Calculated properties

## interstitial N at the coincidence interface of tetragonal MoSi2(110) with N-terminated TiN(111), one solute atom per 0.71 nm², matched at 4:9 surface cells, rotated by 0.1°, TiN strained by 0.9% and 0.6%
RPBE results
remark: not checked against measurements; an idealized interface, with no sites tried inside the TiN
segregation energy from an interstitial site in bulk MoSi2 (negative if bound) (most stable site): -2.94 eV

## C11b MoSi2 (103)[010] symmetric tilt grain boundary containing interstitial H, 0.99 nm² per solute atom
PBEsol results
remark: not checked against measurements
segregation energy from an interstitial site in bulk MoSi2 (negative if bound) (most stable site): -0.01 eV

## interstitial N at the coincidence interface of tetragonal MoSi2(110) with Ta-terminated WC-type TaN(0001), one solute atom per 0.71 nm², matched at 4:9 surface cells, rotated by 0.1°, TaN strained by 2.8% and 2.5%
RPBE results
remark: not checked against measurements; an idealized interface, with no sites tried inside the TaN
segregation energy from an interstitial site in bulk MoSi2 (negative if bound) (most stable site): -4.00 eV

## interstitial F at the metastable form of the coincidence interface of tetragonal MoSi2(110) with O-terminated α-quartz SiO2(0001), one solute atom per 1.59 nm², matched at 9:7 surface cells, rotated by 19°, SiO2 strained by 4.4% and 4%
r2SCAN results
remark: not checked against measurements; an idealized interface, with no sites tried inside the SiO2; the partner has distorted; the clean interface may be only metastable; the host has moments that may be an artifact
segregation energy from an interstitial site in bulk MoSi2 (negative if bound) (most stable site): -7.00 eV